## Al$_{4}$GaIrY (P4/mmm)
DFT (r2SCAN) results
colour CIELAB (L*): 76
colour CIELAB (a*): -1
colour CIELAB (b*): -2
colour CIELAB (C*): 2

## Zn$_{4}$CuFe (Cmmm)
DFT (r2SCAN) results
colour CIELAB (L*): 80
colour CIELAB (a*): 0.00
colour CIELAB (b*): -2
colour CIELAB (C*): 2

## Au$_{8}$PtPd$_{2}$ (C2/m)
DFT (r2SCAN) results
colour CIELAB (L*): 80
colour CIELAB (a*): 1
colour CIELAB (b*): 4
colour CIELAB (C*): 4

## In$_{2}$MgGe (P4/mmm)
DFT (r2SCAN) results
colour CIELAB (L*): 92
colour CIELAB (a*): 0.00
colour CIELAB (b*): -1
colour CIELAB (C*): 1

## CaPtInGa (C2/m)
DFT (r2SCAN) results
colour CIELAB (L*): 77
colour CIELAB (a*): 3
colour CIELAB (b*): 0.00
colour CIELAB (C*): 3

## CsTlPb (Cm)
DFT (r2SCAN) results
colour CIELAB (L*): 73
colour CIELAB (a*): 0.00
colour CIELAB (b*): 3
colour CIELAB (C*): 3

## RhNiMg$_{4}$ (I422)
DFT (r2SCAN) results
colour CIELAB (L*): 78
colour CIELAB (a*): 0.00
colour CIELAB (b*): 3
colour CIELAB (C*): 3

## SnIn$_{3}$Pt$_{2}$Sr$_{2}$ (Cm)
DFT (r2SCAN) results
colour CIELAB (L*): 76
colour CIELAB (a*): 2
colour CIELAB (b*): -3
colour CIELAB (C*): 3

## BiSn$_{2}$Ag$_{2}$ (P4/mbm)
DFT (r2SCAN) results
colour CIELAB (L*): 91
colour CIELAB (a*): 0.00
colour CIELAB (b*): 2
colour CIELAB (C*): 2

## IrNiSb (P4/nmm)
DFT (r2SCAN) results
colour CIELAB (L*): 77
colour CIELAB (a*): 1
colour CIELAB (b*): 4
colour CIELAB (C*): 4

## Zn$_{3}$Au$_{2}$Cu$_{2}$ (R-3m)
DFT (r2SCAN) results
colour CIELAB (L*): 88
colour CIELAB (a*): 4
colour CIELAB (b*): 19
colour CIELAB (C*): 19

## NiAs-type CoSe
DFT (r2SCAN) results
colour CIELAB (L*): 79
colour CIELAB (a*): -3
colour CIELAB (b*): 11
colour CIELAB (C*): 12